- (10-10) Pd7Pt2 surface (space group P-62m), 13.1 Å thick film: r²SCAN WF 5.42 eV
- α-NiMoO4 (space group C2/m), Pd substituting for Ni (site 2 of 2), 1 in 4: HISS calculated maximum gap around the Fermi energy 3.394 eV, calculated energy gap between occupied and unoccupied states 3.394 eV, total magnetic moment per cell 8 μB, max. atomic spin moment ms 1.770 μB; vs measured: undoped NiMoO4 (C2/m): band gap 2.0 eV
- AlAgZr, (001) film, around 11 Å in thickness, indices relative to the ordered structure's axes: PBEsol density of states within about 0.2 eV of the Fermi energy 0.693 states/eV per atom
- Fe4Si7Ge (space group Imm2): PET-OMat-S (machine-learned potential) bulk elastic modulus 128 GPa